Calculations on tetragonal CoLa₂O₄ (I4/mmm, no. 139) with SevenNet-l3i5 (machine-learned potential) (remark: without LO-TO splitting) yield a maximum zone-center phonon frequency (no LO-TO splitting) of 577 cm⁻¹. With DFT (PBEsol), we obtain for Al2AsSb (P-4m2) (+2% biaxial strain in the (001) plane) (remark: without LO-TO splitting) a maximum zone-center phonon frequency (no LO-TO splitting) of 344 cm⁻¹. With DFT-LDA, we obtain for CaF2-type CoSi₂ (-0.8% equibiaxial strain in (110)) (remark: without LO-TO splitting) a maximum zone-center phonon frequency (no LO-TO splitting) of 359 cm⁻¹. Calculations on AlIn₄Sb₅ (Cm, no. 8) with PET-OMat-S (machine-learned potential) (remark: without LO-TO splitting) yield a maximum zone-center phonon frequency (no LO-TO splitting) of 281 cm⁻¹.